{"formula": "AgPd4", "sg": "R-3m, #166", "case": "(10-11) surface, film 4.8 angstroms in thickness", "xc": "r²SCAN+SOC", "remark": "doubtful", "N(E) within ~0.2 eV of E_F [states/eV per atom]": 1.481}
{"formula": "La4SiAs2Se", "sg": "P2/m, #10", "case": "Sb(Si) defect, sublattice concentration 1/4", "xc": "HSE06", "remark": "doubtful: the average over energy may be far from the value at the Fermi level itself, and can even change the other way", "N(E) within ~0.4 eV of E_F [states/eV per atom]": 0.158}
{"formula": "In3Ni2", "sg": "P-3m1, #164", "case": "Y(In) defect (6-fold site), 11.1% Y-doped", "xc": "vdW-DF2", "N(E) within ~0.4 eV of E_F [states/eV per atom]": 0.435}
{"formula": "Pd2BiO4", "sg": "P-1", "case": "Pb substituting for Pd (site 3 of 4), 1 in 8", "xc": "r²SCAN+SOC", "remark": "doubtful: it includes the strain energy of another functional's geometry", "substitution energy [eV]": -0.07}
{"formula": "Ga3Ni2Ca2", "sg": "C2/m, #12", "case": "(100) surface, film 8.9 angstroms in thickness", "xc": "PBEsol", "N(E) within ~0.2 eV of E_F [states/eV per atom]": 0.662}
{"formula": "Al2La3I2", "sg": "P-1, #2", "case": "Si(Al) defect (3-fold site), sublattice concentration 1/8", "xc": "LDA", "remark": "doubtful: it includes the strain energy of another functional's geometry", "substitution energy [eV]": -0.78}
{"formula": "Al8Ga2V", "sg": "P-1, #2", "case": "(001) surface, film 6.9 angstroms in thickness", "xc": "LDA", "remark": "doubtful: it includes the strain energy of another functional's geometry", "surface energy σ [J m⁻²]": 1.08}
{"formula": "Fe4Pt4Ni", "sg": "I4/mmm", "case": "(100) surface, 4.0 Å film", "xc": "HSE06", "work function [eV]": 4.35}
{"formula": "orthorhombic TiBaO3", "case": "Rb(Ba) defect, sublattice concentration 1/8", "xc": "revPBE0", "calculated electronic gap between occupied and empty levels [eV]": 0.000, "largest atomic spin magnetic moment [Bohr magnetons]": 0.144}
{"formula": "K3BAs2", "sg": "C2/c, #15", "case": "(110) surface, film 19.0 angstroms in thickness", "xc": "HISS", "ionisation energy [eV]": 3.34}
{"formula": "Zn4Sr2GeSi3", "sg": "P-4m2, #115", "case": "neutral O(i) defect, calculated in a cell of 30 atoms", "xc": "HSE06", "N(E) within ~0.4 eV of E_F [states/eV per atom]": 0.145}
{"formula": "Sn2CaRb2Se4", "sg": "C2/m, #12", "case": "(010) surface, film 8.3 angstroms in thickness", "xc": "HSE06", "surface energy σ [J m⁻²]": 0.25}
{"formula": "SnPd2Se3", "sg": "P-3, #147", "case": "neutral Ne(i) defect, supercell size: 36 atoms, reference: pure elements", "xc": "PET-OMAD-S (machine-learned potential)", "formation enthalpy [eV]": 2.08}
{"formula": "Ga3Ba4Ge", "sg": "Pmm2, #25", "case": "neutral Ge(Ga) defect (site 2 of 3), calculated in a cell of 32 atoms", "xc": "r²SCAN", "N(E) within ~0.4 eV of E_F [states/eV per atom]": 0.755}
{"formula": "Pb5S4Te", "sg": "Immm", "case": "neutral S vacancy (site 2 of 2), 30-atom cell", "xc": "r²SCAN", "calculated maximum gap around the Fermi energy [eV]": 0.321, "calculated electronic gap between occupied and empty levels [eV]": 0.321}
{"formula": "Nb2AuC", "sg": "R3m", "case": "(11-20) surface, 4.7 Å film", "xc": "PBEsol", "work function [eV]": 4.09}
{"formula": "pyrite-type PdSe2", "case": "Mg(Pd) defect, sublattice concentration 1/8", "xc": "HSE06", "N(E) within ~0.4 eV of E_F [states/eV per atom]": 0.412}
{"formula": "Ti2GeO6", "sg": "C2/c", "xc": "r²SCAN", "remark": "doubtful", "orientationally averaged effective hole mass (harmonic average) [m_e]": 8.167}
{"formula": "Mo4InGeC2", "sg": "P-6m2", "case": "(11-20) surface, 4.7 Å film", "xc": "PET-OMat-S (machine-learned potential)", "surface energy σ [J m⁻²]": 2.02}
{"formula": "AgAuZr2", "sg": "P4mm, #99", "case": "(110) surface, film 9.8 angstroms in thickness", "xc": "HSE06", "N(E) within ~0.2 eV of E_F [states/eV per atom]": 0.505}
{"formula": "CoSO4", "sg": "Pnma, #62", "case": "F(O) defect (3-fold site), sublattice concentration 1/32", "xc": "PBEsol", "remark": "not the ground state", "substitution energy [eV]": 0.85}
{"formula": "ZnCdMgTe3", "sg": "Imm2, #44", "case": "(010) surface, film 6.7 angstroms in thickness", "xc": "HISS", "calculated minimum direct energy gap [eV]": 2.876}
{"formula": "TiSrF6", "sg": "R-3m, #166", "case": "(11-20) surface, film 7.2 angstroms in thickness", "xc": "HSE06", "ionisation energy [eV]": 11.09}
{"formula": "Be2SSe", "sg": "I-42d, #122", "xc": "HSE06", "calculated maximum gap around the Fermi energy [eV]": 3.714, "calculated electronic gap between occupied and empty levels [eV]": 3.714}
{"formula": "CdNaP", "sg": "F-43m, #216", "xc": "PBEsol", "G_VRH [GPa]": 29.75, "E_Hill [GPa]": 74.78, "C11 [GPa]": 97.53, "C12 [GPa]": 28.16, "C44 [GPa]": 26.84, "Voigt-Reuss-Hill Poisson ratio ν_VRH": 0.257}
{"formula": "AlGa5N6", "sg": "C222, #21", "xc": "PBEsol", "lattice parameter a [Å]": 4.478, "lattice constant b [Å]": 13.43, "lattice constant c [Å]": 4.478}
{"formula": "Sn2HfBa3O9", "sg": "P-3m1, #164", "case": "Na(Ba) defect (site 2 of 2), sublattice concentration 1/9", "xc": "r²SCAN", "remark": "doubtful", "net spin magnetisation per cell [Bohr magnetons]": 1}
{"formula": "La2AlSi", "case": "(110) film, about 10 Å thick (on the ordered crystal's own axes), with Y for the outermost La", "xc": "AM05", "work function [eV]": 2.52}
{"formula": "ZnPt2Y", "sg": "P4/mmm, #123", "case": "neutral Zn(Y) defect, calculated in a cell of 32 atoms", "xc": "PBEsol", "N(E) within ~0.4 eV of E_F [states/eV per atom]": 0.273}
{"formula": "CaScTiPt2", "sg": "I-4m2", "case": "(100) surface, 10.9 Å film", "xc": "PBEsol", "surface energy σ [J m⁻²]": 1.42}
{"formula": "AlGa3Ir4", "sg": "P4/mmm, #123", "case": "neutral Ir(Al) defect, supercell size: 32 atoms, reference: pure elements", "xc": "PBEsol", "formation enthalpy [eV]": 3.61}
{"formula": "BeCsF3", "sg": "P212121, #19", "case": "(001) surface, film 19.4 angstroms in thickness", "xc": "TASK", "ionisation energy [eV]": 7.53}